N1 Pt1 Sc1 Ti2 (Cmcm) by r²SCAN => ρ 7.99 g cm⁻³, E_compound − E_competing phases 148 meV atom⁻¹, cohesive energy Ec 6.06 eV/atom, total density of states (TDOS) at EF 0.55 per eV per atom
Mo1 N1 Zr1 (P4/nmm) by r²SCAN => ρ 8.27 g cm⁻³, E_compound − E_competing phases 25 meV atom⁻¹, cohesive energy Ec 6.64 eV/atom, total density of states (TDOS) at EF 0.39 per eV per atom